Calculated properties

Within r2SCAN+rVV10, the reaction AlCl3(g) → AlCl2* + Cl* (dissociative adsorption; AlCl2 goes to the C atom and Cl to the Si atom) at two bonded surface atoms (bare Si and bare C) on otherwise H-terminated 4H-SiC(11-20) (simulation cell of area 1.07 nm²) (remark: charges from the smooth valence density) is found to have a Bader net charge of the atoms supplied by the gas, with the products adsorbed of -0.03 e.
The etch step SF4(g) → F (on 1 Cu) + SF3 (on 1 O), with the surface's Cu-Cu, Cu-Cu, Cu-Cu, Cu-Cu and Cu-Cu formed, and Cu-Cu, Cu-Cu, Cu-Cu, Cu-Cu and Cu-Cu parted (SF4 breaking its S-F bond) on bare Cu2O(111) (1.24 nm² cell) was studied in r2SCAN+rVV10 (remark: the reference surface relaxed to a lower form; the surface is metastable, as it has a lower form; charges from the smooth valence density), where its total Bader charge Q of the gas-derived atoms in the adsorbed-product structure equals -0.19 e.